First-principles data

With HSE, we obtain for vanadium on the silicon site in 4H-silicon carbide (4H polytype, charge 0, spin 1/2, on the quasi-cubic site of Si, about Cs symmetry, nucleus: Si with 4 C at 1.88 to 1.90 Å, 3.13 Å from the atom with the most spin) (remark: the isotropic part lacks core polarization) an isotropic ²⁹Si hyperfine coupling a of -1.18 MHz and an axial ²⁹Si hyperfine coupling b (A∥ = a + 2b) of -0.41 MHz.